Computed values

At the mBEEF level, a neutral Si vacancy (VSi) (site 4 of 6) in triclinic tin silicide SnSi3 in P1, no. 1 (32-atom host supercell, Si-rich regime) (remark: doubtful: it includes the strain energy of another functional's geometry) shows an E_f of 3.01 eV.